At the PBEsol + Landauer transport level, Ru substituting for Al at the asymmetric 52.2° grain boundary (3 -4 0)/(2 -11 10) (Σ75) in CsCl-type RuAl (lowest arrangement found, 3.0 antisite atoms per nm²) (remark: the same calculation in r2SCAN missed its lab check on pure metals' clean boundaries; without spin, though a magnetic state lies lower) shows a resistance-area product of 1.49 fΩ m², a mean electron reflection probability for incidence from the (3 -4 0) grain of 67.0 %, a mean electron reflection probability for incidence from the (2 -11 10) grain of 67.1 % and a Landauer G/A of 0.4499 ×10¹⁵ S/m².